First-principles data

Within DFT (r2SCAN), ScMg₂ (space group I4/mmm) is found to have a formation energy of -0.03 eV/atom.